Simulation summary

Y3O4F (space group C2/c) was studied in r2SCAN, where its G-modulus equals 60 GPa and its modulus of elasticity equals 152 GPa.